(2×1) reconstruction of clean Si(001), band of the Ge-Si stretch of SiH2 bonded to Ge and Si (mixed with the rock of SiH2 bonded to Ge and Si; rock of SiH3 bonded to Si; 2 modes per cell) at the reacting site after the step Si2H6(g) → Si2H5* + H* (at neighbouring atoms of two dimers in one row (bare Si and bare Ge)), computational cell 2.4 nm² in area / PBEsol (remark: the product may have lower forms) / harmonic wavenumber (intensity-weighted mean): 325 cm-1
hydroxylated α-cristobalite SiO$_{2}$(101) (single silanols, 4.9 OH/nm²), band of the torsion of NH2 bonded to Mo (one mode per cell) at the reacting site after the step O-MoCl4* + NH3 → O-MoCl3(NH2)* + HCl (earlier: MoCl5 binds at O-H and loses Cl as HCl), computational cell 1.6 nm² in area / r2SCAN+rVV10 (remark: such values missed their lab check in r2SCAN+rVV10; the product may have lower forms) / harmonic wavenumber: 511 cm-1 / harmonic wavenumber with D in place of H: 363 cm-1
(0001)-oriented β-Si$_{3}$N$_{4}$ with 6.0 NH$_{2}$ and 6.0 NH surface species per nm², band of the antisymmetric N-H stretch of weakly hydrogen-bonded NH2 bonded to Si (2 modes per cell) at the reacting site before the step N-H* + SiMe2(NMe2)2 → N-SiMe2(NMe2)* + HNMe2, computational cell 1.5 nm² in area / rev-vdW-DF2 (remark: such values missed their lab check in r2SCAN+rVV10) / harmonic wavenumber (intensity-weighted mean): 3491 cm-1
hydroxylated α-Al$_{2}$O$_{3}$(0001) surface with 15.3 bridging OH groups per nm², band of the bend of OH bonded to two Al (the lower in wavenumber of 2 such; one mode per cell) at the reacting site before the step O-H* + SiH3(NSi2H6) → O-SiH3* + disilazane, computational cell 1.4 nm² in area / r2SCAN+rVV10 (remark: such values missed their lab check in r2SCAN+rVV10; less sure, as it couples to atoms that were held) / harmonic wavenumber: 778 cm-1 / harmonic wavenumber with D in place of H: 618 cm-1
indium gallium zinc oxide (P2/m), $\mathrm{V_{O}}$-$\mathrm{H_{i}}$ complex, Ga and Zn ordered in rows, charge +1, Cs symmetry, local vibrational mode: the highest of 3, mainly a stretch of Ga-H / RPBE at r2SCAN's lattice / harmonic wavenumber (84-site cell, one k-point): 1151 cm-1
4H-SiC (P63mc), O on C's site next to interstitial H, 4H polytype, charge +1, C1 symmetry, local vibrational mode: the 2nd highest of 4, a bend or wag of H across its bonds to Si and Si / HSE06 at r2SCAN's lattice (remark: the structure may be metastable in r2SCAN) / harmonic wavenumber: 1044 cm-1